Computed values

BiBaSe3 [#19]
functional: r2SCAN+SOC
SOC-induced valence-band spin splitting: 3 meV
SOC-induced conduction-band spin splitting: 54 meV
linear spin-splitting coefficient of the conduction band: 0.61 eV Å

NiMn5O4(BO3)2 [Pmc21]
functional: r2SCAN+U shifted to the HSE06 gap
n (E ∥ a, λ = 589 nm): 3.85
RI at 589 nm (along b): 1.95
refractive index along the c axis at 589 nm: 2.15

C14H4N2O8Zn2 [#136]
functional: r2SCAN+SOC
SOC-induced valence-band spin splitting: 0.00 meV
valence-band linear Rashba/Dresselhaus spin-splitting coefficient: 0.00 eV Å
SOC-induced conduction-band spin splitting: 0.00 meV
linear spin-splitting coefficient of the conduction band: 0.00 eV Å

C6H3ClN2O4 [#14]
functional: r2SCAN+rVV10
calculated electronic band gap: 2.5 eV